{"formula": "hydroxylated monoclinic HfO2(-111) surface (2.3 terminal OH/nm², 2.3 bridging OH/nm²)", "case": "C atom (bonded to 3 H and C) of intact adsorbed RuCpEt(CO)2, surface concentration Γ = 0.76 nm⁻²", "xc": "PBEsol ΔSCF on r2SCAN+rVV10 geometries", "remark": "not checked against measurements", "core-level C 1s binding-energy shift (relative to C bonded to 3 H and C in gaseous RuCpEt(CO)2) [eV]": -0.50}
{"formula": "polar Pca2₁ HfO2 containing Ba on 6.25% of cation sites together with compensating O-site vacancies on 3.12% of O sites", "case": "(111) film, +2% biaxial strain, Hf30Ba2O62 SQS cell, single domain, axis 1 = long axis, axis 3 ∥ P (fluorite reference)", "xc": "r2SCAN+rVV10", "C33 at fixed internal atomic coordinates [GPa]": 430}